Computed values

We ran PET-OMat-S (machine-learned potential) on La3Zn2 [Immm] and found that its enthalpy of formation is -0.20 eV atom⁻¹. When Hf2W3Pt [R-3m] is calculated with mBEEF, the enthalpy of formation is -0.34 eV atom⁻¹. We ran r2SCAN+SOC on Ga4Sn2TeS [I-4] and found that its enthalpy of formation is -0.22 eV atom⁻¹. We ran r2SCAN+rVV10 on YCu2Ag2Zn2 [Imm2] and found that its enthalpy of formation is -0.18 eV atom⁻¹. We ran OFR2 on RuRh3Al4 [P4/mmm] and found that its enthalpy of formation is -1.00 eV atom⁻¹. When BeZn2 [I4/mmm] is calculated with r2SCAN meta-GGA, the enthalpy of formation is 0.16 eV atom⁻¹. We ran RPA@r2SCAN on PSeCl [P3m1] and found that its enthalpy of formation is -0.14 eV atom⁻¹. When CuHg2TlTe4 [Cm] is calculated with GGA-PBEsol, the enthalpy of formation is -0.09 eV atom⁻¹. We ran HSE06 hybrid DFT on Y2SiSe [P4/mmm] and found that its enthalpy of formation is -1.50 eV atom⁻¹. When Sc6Ga2O [Fm-3m] is calculated with TM (remark: doubtful: it includes the strain energy of another functional's geometry), the enthalpy of formation is -1.01 eV atom⁻¹. We ran HSE06 hybrid DFT on Nb5W3 [P4/mmm] and found that its enthalpy of formation is -0.03 eV atom⁻¹. When MgPtIn [F-43m] is calculated with DFT-LDA, the enthalpy of formation is -0.61 eV atom⁻¹. When Sc4HfTiIn6 [I4/mmm] is calculated with PET-OMat-S (machine-learned potential), the enthalpy of formation is -0.34 eV atom⁻¹. When LiAgGa2Te4 [I-4] is calculated with r2SCAN meta-GGA, the enthalpy of formation is -0.54 eV atom⁻¹. We ran BLYP on Ti2Ir2RhPt3 [Fmmm] (remark: doubtful: it includes the strain energy of another functional's geometry) and found that its enthalpy of formation is -0.71 eV atom⁻¹. We ran HSE06 hybrid DFT on CaTaO3 [P4/mbm] and found that its enthalpy of formation is -2.85 eV atom⁻¹. When TbFCl2 [C2/c] is calculated with GGA-PBEsol, the enthalpy of formation is -2.89 eV atom⁻¹. We ran HSE06 hybrid DFT on ZnIn2SSe3 [P1] and found that its enthalpy of formation is -0.74 eV atom⁻¹. We ran DFT-LDA on TiCuAl [P6_3/mmc] and found that its enthalpy of formation is -0.33 eV atom⁻¹. We ran HSE06 hybrid DFT on BaSrMg2SiGe [Imm2] and found that its enthalpy of formation is -0.52 eV atom⁻¹. When ZrSn3S8 [R-3m] is calculated with r2SCAN+D3(BJ), the enthalpy of formation is -0.86 eV atom⁻¹. When Ta5Zn [P-62m] is calculated with r2SCAN+SOC, the enthalpy of formation is 0.23 eV atom⁻¹. We ran MACE-MPA-0 (machine-learned potential) on TiRhCo4 [F-43m] and found that its enthalpy of formation is -0.21 eV atom⁻¹. We ran r2SCAN meta-GGA on Ti2V2C3 [I4/mmm] and found that its enthalpy of formation is -0.74 eV atom⁻¹. We ran MS1 on CaTi2Cu3 [P4/mmm] (remark: doubtful: it includes the strain energy of another functional's geometry) and found that its enthalpy of formation is -0.05 eV atom⁻¹. We ran HSE06 hybrid DFT on Mg2Pd3Sb [P-3m1] (remark: doubtful: it includes the strain energy of another functional's geometry) and found that its enthalpy of formation is -0.84 eV atom⁻¹. When ZrSi5N8 [R-3m] is calculated with DFT-LDA, the enthalpy of formation is -1.27 eV atom⁻¹. We ran HSE06 hybrid DFT on MgAu2Al [P6_3/mmc] and found that its enthalpy of formation is -0.53 eV atom⁻¹. When Zr5VAu2 [P-4m2] is calculated with WC (remark: not the ground state; doubtful: it includes the strain energy of another functional's geometry), the enthalpy of formation is -0.30 eV atom⁻¹. When Ti3TaAl2C2 [P3m1] is calculated with GGA-PBEsol, the enthalpy of formation is -0.74 eV atom⁻¹. We ran r2SCAN+D3(BJ)-ATM+SOC on Be3Zn3TeSe5 [Cm] and found that its enthalpy of formation is -0.75 eV atom⁻¹. We ran DFT-LDA on Mg4CuZn [I422] and found that its enthalpy of formation is -0.10 eV atom⁻¹.